Task: estimate the PBEsol result for the band of the bend of OH bonded to Ga (one mode per cell) at the reacting site after the step O-Si(SiCl3)Cl2* + H2O → O-Si(SiCl3)Cl(OH)* + HCl (earlier: Si2Cl6 binds at O-H and loses Cl as HCl; SiCl3 = trichlorosilyl) on amorphous InGaZnO4 with 6.9 OH/nm² (in-plane cell area of 1.2 nm²) (remark: not checked against measurements; one small patch, and a learned potential made the glass; another conformer than in r2SCAN+rVV10; the product may have lower forms; rough, from few k-points).
Answer: IR intensity per cell summed over both in-plane directions 96 km/mol

Q: What does PBEsol give for the band of the Si-O stretch of OH bonded to Si (mixed with the motion of the slab's own bonds; one mode per cell) at the reacting site before the step O-H* + SiMe3(NMe2) → O-SiMe3* + HNMe2 on α-cristobalite SiO2(101) surface with 2.4 trimethylsiloxy and 2.4 OH groups per nm² (in-plane cell area of 1.6 nm²) (remark: not checked against measurements; one of several forms of this termination; rough, from few k-points)?
A: The IR intensity per cell summed over both in-plane directions is 100 km/mol.

Q: What does r²SCAN+rVV10 give for the band of the symmetric C-H stretch of CH3 bonded to C (one mode per cell) at the reacting site after the step N-Hf(NH2)(NEtMe)2* + NH3 → N-Hf(NH2)2(NEtMe)* + HNEtMe (earlier: Hf(NEtMe)4 binds at N-H and loses NEtMe as HNEtMe, then NH3 replaces the grafted group's NEtMe with NH2, releasing HNEtMe) on β-Si3N4(0001) functionalized with NH2 at 6.0/nm² and NH at 6.0/nm² (in-plane cell area of 1.5 nm²) (remark: not checked against measurements; the product may have lower forms)?
A: The IR intensity per cell with the field normal to the surface is 0.5 km/mol.

Task: estimate the r²SCAN+rVV10 result for the band of the scissor of PH2 bonded to Ge (one mode per cell) at the reacting site after the step PH3(g) → PH2* + H* (at the two atoms of one dimer (bare Ge and bare Ge)) on (2×1) reconstruction of clean Si(001) (in-plane cell area of 2.4 nm²) (remark: not checked against measurements; the product may have lower forms).
Answer: IR intensity per cell with the field normal to the surface 1.0 km/mol

Q: What does PBEsol give for the band of the bend of OH bonded to two Hf (the higher in wavenumber of 2 such; 3 modes per cell) at the reacting site before the step O-H* + TaCl5 → O-TaCl4* + HCl on hydroxylated monoclinic HfO2(-111), with 2.3 terminal OH and 2.3 bridging OH per nm² (1.3 nm² cell) (remark: not checked against measurements; rough, from few k-points)?
A: The IR intensity per cell summed over both in-plane directions is 310 km/mol.